- amorphous InGaZnO4 cooled from the melt at 3 K/ps, Zn atom (bonded to 4 O; 3.07 Å from the defect) at interstitial H (charge -1; as a hydroxyl; nearest metals Ga at 2.4 Å, In at 2.6 Å, Ga at 2.7 Å, Ga at 2.9 Å and Zn at 3.1 Å): HSE06 on r²SCAN geometries (remark: such values missed their lab check; a learned potential made the glass; metals trap two of the electrons, and in HSE06 such forms are almost never as stable as charge +1) ⁶⁷Zn NMR quadrupolar coupling parameter C_Q 16.5 MHz
- amorphous oxide of Ga and Zn in the atomic ratio 2:1, Zn atom (bonded to 4 O; 3.12 Å from the defect) at interstitial H (charge -1; as H on metal; nearest metals Ga at 1.6 Å, Ga at 2.1 Å, Ga at 2.9 Å, Zn at 3.1 Å and Zn at 3.2 Å): HSE06 on r²SCAN geometries (remark: such values missed their lab check; a learned potential made the glass; usually not the lowest form at this charge; includes a lasting rearrangement of the glass) ⁶⁷Zn NMR quadrupolar coupling parameter C_Q -18.5 MHz
- amorphous oxide of In and Zn in the atomic ratio 1:3, Zn atom (bonded to 4 O; 3.93 Å from the defect) at an O vacancy (charge +2; the missing O was bonded to 1 In and 3 Zn; nearest metals In at 2.1 Å, Zn at 2.3 Å, Zn at 2.7 Å, Zn at 3.1 Å and Zn at 3.2 Å): LAK on r²SCAN geometries (remark: such values missed their lab check; a learned potential made the glass) ⁶⁷Zn NMR quadrupolar coupling parameter C_Q 14.1 MHz
- amorphous oxide of Ga and Zn in the atomic ratio 1:2, Zn atom (bonded to 4 O; 2.83 Å from the defect) at interstitial H (charge +1; as a hydroxyl; nearest metals Ga at 2.4 Å, Zn at 2.5 Å, Zn at 2.5 Å, Zn at 2.6 Å and Zn at 2.8 Å): DFT-r2SCAN (remark: such values missed their lab check; a learned potential made the glass; includes a lasting rearrangement of the glass) ⁶⁷Zn NMR quadrupolar coupling parameter C_Q 17.6 MHz, electric field gradient asymmetry parameter 0.26
- amorphous In-Ga-Zn oxide (In:Ga:Zn = 1:1:4), Zn atom (bonded to 4 O; 3.73 Å from the defect) at an O vacancy (charge +2; the missing O was bonded to 1 Ga and 3 Zn; nearest metals Zn at 1.8 Å, Zn at 2.3 Å, Zn at 2.3 Å, Ga at 2.3 Å and Ga at 3.2 Å): HSE06 on r²SCAN geometries (remark: such values missed their lab check; a learned potential made the glass; includes a lasting rearrangement of the glass; the sign means little, as η is near 1) ⁶⁷Zn NMR quadrupolar coupling parameter C_Q -22.1 MHz
- amorphous In-Ga-Zn oxide (In:Ga:Zn = 5:1:3), Zn atom (neighbours O at 1.93, 2.02 and 2.06 Å; H at 1.64 Å; nearest metal Zn at 2.74 Å; 1.64 Å from the defect) at an O vacancy holding one H (charge +1; as H on metal; the missing O was bonded to 2 In and 2 Zn; nearest metals Zn at 1.7 Å, In at 2.5 Å, In at 2.7 Å, Zn at 2.8 Å and Ga at 3.1 Å): DFT-r2SCAN (remark: such values missed their lab check; a learned potential made the glass; includes a lasting rearrangement of the glass; the sign means little, as η is near 1) ⁶⁷Zn NMR quadrupolar coupling parameter C_Q 24.0 MHz, electric field gradient asymmetry parameter 0.87
- amorphous In-Zn oxide (In:Zn = 1:5), Zn atom (with a share of the trapped electrons; neighbours O at 1.90 and 2.08 Å; nearest metal Zn at 2.73 Å; 2.59 Å from the defect) at an O vacancy holding one H (charge -1; as H on metal; the missing O was bonded to 4 Zn; nearest metals Zn at 1.8 Å, Zn at 1.9 Å, Zn at 2.4 Å, Zn at 2.6 Å and Zn at 3.2 Å): HSE06 on r²SCAN geometries (remark: such values missed their lab check; a learned potential made the glass; it may ionize in a larger cell; metals trap two of the electrons, and in HSE06 such forms are almost never as stable as charge +1; the sign means little, as η is near 1) ⁶⁷Zn NMR quadrupolar coupling parameter C_Q 37.4 MHz, electric field gradient asymmetry parameter 0.91
- amorphous oxide of In and Zn in the atomic ratio 1:1, Zn atom (bonded to 5 O; 3.76 Å from the defect) at an O vacancy holding two H (charge +2; as one H on metal and a hydroxyl; the missing O was bonded to 4 In; nearest metals In at 2.0 Å, In at 2.1 Å, In at 2.4 Å, In at 2.6 Å and In at 3.5 Å): DFT-r2SCAN (remark: such values missed their lab check; a learned potential made the glass) ⁶⁷Zn NMR quadrupolar coupling parameter C_Q -25.1 MHz, electric field gradient asymmetry parameter 0.71
- amorphous InGaZnO_x (In/Ga/Zn molar ratio 1/2/1), Zn atom (bonded to 4 O; 3.98 Å from the defect) at interstitial H (charge +1; as a hydroxyl; nearest metals Zn at 2.5 Å, Zn at 2.5 Å, Zn at 2.5 Å, Ga at 3.2 Å and Ga at 3.2 Å): DFT-r2SCAN (remark: such values missed their lab check; a learned potential made the glass) ⁶⁷Zn NMR quadrupolar coupling parameter C_Q -19.7 MHz, electric field gradient asymmetry parameter 0.82
- amorphous In-Ga-Zn oxide (In:Ga:Zn = 1:1:2), Zn atom (bonded to 5 O; to 4 O without the defect; 2.55 Å from the defect) at interstitial H (charge -1; as a hydroxyl; nearest metals Zn at 2.5 Å, Zn at 2.6 Å, Ga at 2.9 Å, In at 3.4 Å and Ga at 3.5 Å): LAK on r²SCAN geometries (remark: such values missed their lab check; a learned potential made the glass; metals trap two of the electrons, and in HSE06 such forms are almost never as stable as charge +1) ⁶⁷Zn NMR quadrupolar coupling parameter C_Q -8.7 MHz
- amorphous InGaZnO_x (In/Ga/Zn molar ratio 4/2/3), Zn atom (bonded to 5 O at 1.90 to 2.46 Å), melt-quench model no. 5, without defects: DFT-r2SCAN (remark: such values missed their lab check; a learned potential made the glass) ⁶⁷Zn NMR quadrupolar coupling parameter C_Q -24.9 MHz, electric field gradient asymmetry parameter 0.73
- amorphous oxide of In and Zn in the atomic ratio 1:2, Zn atom (bonded to 4 O at 1.92 to 2.05 Å), melt-quench model no. 2, without defects: LAK on r²SCAN geometries (remark: such values missed their lab check; a learned potential made the glass) ⁶⁷Zn NMR quadrupolar coupling parameter C_Q 29.4 MHz
- amorphous In-Ga-Zn oxide (In:Ga:Zn = 1:3:2), Zn atom (bonded to 6 O; 2.73 Å from the defect) at interstitial H (charge +1; as a hydroxyl; nearest metals Zn at 2.4 Å, In at 2.4 Å, Zn at 2.5 Å, Zn at 2.7 Å and Zn at 2.7 Å): LAK on r²SCAN geometries (remark: such values missed their lab check; a learned potential made the glass) ⁶⁷Zn NMR quadrupolar coupling parameter C_Q 12.5 MHz
- amorphous In-Ga-Zn oxide (In:Ga:Zn = 3:1:1), Zn atom (bonded to 4 O at 1.88 to 2.10 Å), defect-free, quenched sample 3: HSE06 on r²SCAN geometries (remark: such values missed their lab check; a learned potential made the glass; the sign means little, as η is near 1) ⁶⁷Zn NMR quadrupolar coupling parameter C_Q -25.4 MHz
- amorphous InGaZnO_x (In/Ga/Zn molar ratio 3/1/2), Zn atom (bonded to 5 O; 3.56 Å from the defect) at an O vacancy (charge 0; the missing O was bonded to 2 In, 1 Ga and 1 Zn; nearest metals Ga at 1.5 Å, In at 1.9 Å, Zn at 2.0 Å, In at 2.6 Å and Ga at 3.0 Å): DFT-r2SCAN (remark: such values missed their lab check; a learned potential made the glass; the sign means little, as η is near 1) ⁶⁷Zn NMR quadrupolar coupling parameter C_Q 12.8 MHz, electric field gradient asymmetry parameter 0.94